{"compound": "TlSc(SeO4)2", "space_group": "C2/m", "method": "r2SCAN", "energy offset between the first and second valence bands [eV]": 0.31}